non-crystalline In–Ga–Zn oxide with [In]:[Ga]:[Zn] = 1:1:2, O atom (bonded to 2 In and 1 Zn at 1.90 to 2.21 Å), quenched structure 1, no defects | HSE06 on r2SCAN geometries (remark: such values missed their lab check; a learned potential made the glass) | quadrupole coupling C_Q of ¹⁷O: 4.43 MHz
β-Si3N4(0001) with 6.0 NH2 and 6.0 NH per nm², surface N atom (bonded to 2 H and Si, and to B of the adsorbate; donating an H bond to N; level with the adsorbate-free surface's top heavy atom) beside intact adsorbed BF3, coverage 0.67 per nm² | r2SCAN+rVV10 | shortest bond length N-H: 1.02 Å | longest bond length N-H: 1.03 Å | bond length N-Si: 1.81 Å | bond length N-B (to the adsorbate): 1.62 Å | hydrogen-bond length from H to its acceptor (donated to N): 2.05 Å
reaction tmm* → CH2C(CH)CH2* + H* on Mo/N-terminated β-Mo2N(001), tmm: trimethylenemethane | harmonic transition-state theory on r2SCAN+rVV10//rev-vdW-DF2 (remark: the same calculation in rev-vdW-DF2 missed its lab check on barriers; the program warned about an electronic state) | log10 of the forward rate constant in s⁻¹ (200 °C): 7.5 | log10 of the forward rate constant in s⁻¹ (300 °C): 8.4 | log10 of the forward rate constant in s⁻¹ (400 °C): 9.1 | log10 of the backward rate constant in s⁻¹ (300 °C, per site at unit coverages): 7.0
Mg in place of Al paired with a vacancy of N at the 180° domain wall on (10-10) in wurtzite AlN, the zigzag inversion boundary IDB*, charge +2, defect at (0.333, 0.667, 0) and (-0.333, 0.333, 0) of the non-polar parent's cell, one defect per 93 Å² of wall, wall moving held flat | HSE06 on r2SCAN+rVV10 geometries (remark: not checked against measurements) | barrier for the same area of wall without the defect: 3.071 eV